an isolated pair of neutral Co and Ru atoms, lowest electronic state found, head-on collision, by centre-of-mass energy / scalar-relativistic PBE0 (remark: not checked against measurements) / closest-approach distance at 1000 eV: 0.601 Å / closest-approach distance at 3000 eV: 0.4251 Å